With r²SCAN+rVV10//rev-vdW-DF2, we obtain for the reaction of adsorbed MoOCl₃ with adsorbed BH₂ to form adsorbed MoOCl₂ and BH₂Cl on Mo(110) (remark: this method puts whole depositions too far uphill) a ΔE_r (each adsorbed species calculated separately) of 0.75 eV.
Calculations on BOC(CH₃)(CHC(CH₃)(O))* → acac* + B* on the Ru(10-15) surface (acac: acetylacetonate) with r²SCAN+rVV10//rev-vdW-DF2 (remark: not checked against measurements) yield a ΔE_r (each adsorbed species calculated separately) of -0.08 eV.
Calculations on the etch step (*O)SiF3 + HF(g) + HF(g) → *OH + HF(g) + SiF4(g) (HF breaking the last Si-O back bond, with a second HF as the proton's relay; once the site has reacted with 2 HF) on α-cristobalite SiO2(101) with 4.9 F per nm² (1.63 nm² cell) with HSE06-D3(BJ)//r²SCAN+rVV10 (remark: not checked against measurements) yield a reaction energy ΔE_r (free reactants → free products) of -0.02 eV, a reaction energy from separated reactants to separated products at the most favorable site found of -0.16 eV, a reaction energy from separated reactants to adsorbed products of -0.63 eV and an E_des (both gaseous products together) of 0.61 eV.
With RPBE//rev-vdW-DF2, we obtain for the reaction CH3NC(CH3)NCH* + O* → CH3NC(CH3)NC* + OH* on Rh(111) (remark: not checked against measurements) a ΔE_r (each adsorbed species calculated separately) of -0.08 eV.